First-principles data

[r2SCAN meta-GGA] Al2Ti2O7 [Cm]: density ρ = 3.77 g cm⁻³, energy above the convex hull of competing phases = 43 meV/atom, E_coh = 6.59 eV atom⁻¹